Computed values

Fe5Co2 in C2/m; DFT (r2SCAN); elastic constant (C46) -28.2 GPa
tetragonal YMgPt<sub>6</sub> intermetallic in P4/mmm, #123; DFT (r2SCAN); volume 16.2 Å³ per atom
MgNiAl4 in Cmcm; DFT (r2SCAN); permittivity at 633 nm (ε1) -13; permittivity at 633 nm (ε2) 30
Ba2SrYSe4 in P2/m; r²SCAN+rVV10; colour CIELAB (L*) 38; colour CIELAB (a*) -3; colour CIELAB (b*) -13; colour CIELAB (C*) 13